According to r2SCAN+rVV10, NH4Ga(NH3)F4 [C2/m] has a ΔEf of -1.4 eV/atom.